crystal, system, method, remark, passivation reaction energy (negative if exothermic) exchanging atoms with Cl2 molecules and O2 molecules (Fermi level at mid-gap of monolayer MoS2) [eV]
"Cl substituting for the O of an O dangling bond backed by a single Al, near the a-Al₂O₃/monolayer MoS₂ interface", 0.3 Å into the amorphous Al2O3 from interface 2, HISS, one site in one model; includes a wider rearrangement of the stack; not checked against measurements, -0.03